Calculated properties

At the GGA-PBEsol level, monoclinic Ga2CuAgTe3S [Cm] ((001)-plane biaxial strain: +3%, cell clamped out of plane) shows a strain-induced change in total energy of 16.51 meV atom⁻¹ and a mean in-plane normal stress in the tension-positive convention of 3.184 GPa.
At the MACE-MPA-0 (machine-learned potential) level, orthorhombic Ir5Mo [Cmmm] shows a wavenumber of the lowest-lying optical phonon at the Brillouin zone centre (negative if imaginary) of 99.56 cm⁻¹.
At the r²SCAN level, orthorhombic V2Na2Br5Cl [Amm2] (remark: not the ground state; doubtful: two programs disagree under PBEsol) shows a V/N of 30 A^3/atom.
According to vdW-DF, tetragonal Li2Cs2SeTe [P4mm] has a calculated band gap E_g of 2.3 eV.
At the r²SCAN level, YScCdAg [F-43m] shows a calculated band gap E_g of 0.0 eV.
At the TASK level, triclinic Ca2Br7Cl [P1] shows a calculated band gap E_g of 2.5 eV.
According to LDA, tetragonal GaInTe2 [P4/mmm] (under 3 GPa pressure) has a calculated band gap E_g of 0.0 eV.
According to r²SCAN+SOC, Pb5SSe2Te2 [I4mm] has an effective mass of electrons of 0.14 m_0.
According to r²SCAN, tetragonal ZnRhIrTa [I-4m2] (uniaxial [001] strain of +1.5%, laterally clamped) has a density of states N(E) averaged over approximately E_F ± 0.2 eV of 0.289 states/eV per atom, an avg. Fermi velocity v_F of 7.310 10⁵ m/s, a strain-induced change in total energy of 3.764 meV atom⁻¹ and a uniaxial stress (tension positive) of 5.141 GPa.
According to r²SCAN, monoclinic GaAlSb2O8 [P2] (+0.5% (001) biaxial strain) has a static relative permittivity of 12.
According to PET-MAD-S 1.6 (machine-learned potential), HfVPd2Si4 [P4/mmm] has an E_f of -0.4 eV per atom.
According to SCAN, zincblende mercury sulfide (uniaxial [001] strain of +1%, laterally clamped) has a strain-induced change in total energy of 0.281 meV atom⁻¹ and a uniaxial stress (tension positive) of 0.678 GPa.
At the rSCAN level, Pd2Au [Immm] shows a density of states N(E) averaged over approximately E_F ± 0.2 eV of 1.376 states/eV per atom and an avg. Fermi velocity v_F of 2.794 10⁵ m/s.
According to HSE, orthorhombic SnPt2Ca2 [Immm] has an elastic Debye temperature θ_D of 243.5 K.
At the PET-MAD-S 1.6 (machine-learned potential) level, Hf4RhGa [P4/mmm] shows a C44 of 76.27 GPa, a VRH Poisson's ratio of 0.333, an aggregate compressional wave velocity V_P of 3.769 km/s, a polycrystalline shear wave velocity of 1.884 km/s and an elastic Debye temperature θ_D of 235.3 K.
According to GGA-PBEsol, tetragonal WFr2OCl5 [I4mm] (+3% (001) biaxial strain) has a wavenumber of the lowest-lying optical phonon at the Brillouin zone centre (negative if imaginary) of 15.70 cm⁻¹.